r2SCAN+U predicts that Li3V5O10 (space group P-1) has a mass per unit volume of 3.99 g cm⁻³ and an E_compound − E_competing phases of 57 meV per atom.

r²SCAN gives cubic TaZr3C4 (space group Pm-3m) a volume of 12.5 A^3/atom.

r²SCAN predicts that tetragonal Sn3InTe4 (space group P4/mmm) has an incompressibility of 43 GPa.

r²SCAN gives rhombohedral Ga3Co3Ge (space group R-3m) a mass per unit volume of 8.40 g cm⁻³, an E_compound − E_competing phases of 73 meV per atom, a cohesive energy per atom of 3.89 eV/atom and a DOS at the Fermi level of 0.40 per eV per atom.